Calculated properties

[r²SCAN] Fe4AlSi3 (P4/mmm), Zn interstitial (remark: with one Fe atom pushed out of its site): voltage on addition of one Zn atom = -3.75 V, effective volume of one added zinc atom = 27.8 Å3